bare Rh(111), surface Rh atom (bonded to 9 Rh, and to O of the adsorbate; 0.1 Å above the adsorbate-free surface's top heavy atom; one of 3 alike) beside the adsorbed product of the step OMe* → O* + CH3* (earlier: OMe is adsorbed alone), coverage 1.01 per nm² by r2SCAN+rVV10 (remark: the product may have lower forms) → shortest Rh–Rh bond length 2.65 Å, max. Rh-Rh bond distance 2.74 Å, Rh(surface)-O(adsorbate) bond distance 1.98 Å